Calculated properties

## Mg5ZnO6 in C2/m, +2% biaxial strain in the (001) plane
rigid-ion Morse (force field) results
atomic volume: 10 Å3/atom

## trigonal Mn2Cd4S3Se3 in P3m1
PBEsol0 results
theoretical bandgap energy: 2.1 eV

## Fe20In3C6 in Fm-3m
DFT (PBE) results
maximum site-projected spin moment: 2.310 Bohr magnetons

## monoclinic yttrium(III) iodide (YI3) in C2/m
PBE+D3(BJ) results
mean bond length between the I site and its 2 nearest neighbours: 3.018 Å

## cubic ordered Zr0.5Ti0.5 in Pm-3m, at 10 GPa
DFT-LDA results
electronic density of states near the Fermi level (within about 0.2 eV): 1.805 states/eV per atom
average v_F: 3.544 10⁵ m/s

## InTe in Fm-3m
PBE+D3(BJ) results
remark: doubtful
ΔE relative to P-6m2: -30.56 meV per atom

## rhombohedral ordered Ge0.7Si0.3 in R3m, +1.5% biaxial strain in the (0001) plane
DFT (PBE) results
remark: doubtful: the gap is so narrow that the bands may be crossed or inverted
theoretical bandgap energy: 0.1 eV

## HfSnSi2O8 in I-4m2
DFT (PBEsol) results
remark: doubtful: it includes the strain energy of another functional's geometry
formation energy from the elements: -2.8 eV per atom

## NaLiAsPN4 in I-4, +1.5% uniaxial strain along [001]
DFT (PBEsol) results
⟨ε_⊥⟩: -0.466 %

## cubic aurous sulfide (Au2S) in Pn-3m
DFT (PBEsol) results
remark: without LO-TO splitting
highest-frequency Γ mode without LO–TO splitting: 408 1/cm

## orthorhombic nickel monosilicide (NiSi) in Pmmn, +1.2% uniaxial strain along [010]
PW91 results
electronic density of states near the Fermi level (within about 0.2 eV): 0.288 states/eV per atom
average v_F: 5.751 10⁵ m/s

## monoclinic SnGe2O6 in C2/c, +1% biaxial strain in the (001) plane
rigid-ion Morse (force field) results
strain energy per atom: 1.735 meV per atom
mean in-plane stress (negative in compression): 1.999 GPa